Simulation summary

Formula & Space group & System & Method & Remark & Result \\
\hline
GeO8Ti3 & No. 8 & +1.5% biaxial strain parallel to (100) & DFT (PBEsol) & - & strain energy 4.278 meV atom⁻¹; mean in-plane stress σ∥ (positive = tensile) 4.237 GPa \\
CuO2Sn & No. 74 & -1% biaxial strain parallel to (100) & DFT (PBEsol) & - & a-axis length 5.346 Å; lattice constant b 5.356 Å; c-axis lattice parameter 9.179 Å; ρ_calc 5.415 g/cm^3; mean nearest-neighbor separation 2.003 Å; minimum first-shell coordination distance d_min of O 1.927 Å \\
CdHg3Te4 & No. 215 & - & DFT (PBEsol) & - & bulk elastic modulus 42 GPa \\
AlGa2P2Sb & No. 44 & -2.25% (001) biaxial strain, out-of-plane dimension fixed & DFT (PBEsol) & - & orientationally averaged effective hole mass (harmonic average) 0.202 m_0; strain energy 12.39 meV atom⁻¹; mean in-plane stress σ∥ (positive = tensile) -4.062 GPa \\
F6KMg2Rb & No. 123 & -2.4% (001) biaxial strain, out-of-plane dimension fixed & DFT (PBEsol) & - & strain energy 10.41 meV atom⁻¹; mean in-plane stress σ∥ (positive = tensile) -5.007 GPa \\
cubic titanium(IV) carbide & - & under uniaxial strain of +2% in the [001] direction & MACE-MPA-0 (machine-learned potential) & - & strain energy 6.684 meV atom⁻¹; uniaxial tensile stress (negative in compression) 10.20 GPa \\
Bi2Pd3Te2 & No. 166 & - & LAK & doubtful: it includes the strain energy of another functional's geometry & formation enthalpy -0.1 eV/atom \\
Ge7Sn5 & No. 5 & - & DFT (PBEsol) & - & formation enthalpy 0.1 eV/atom \\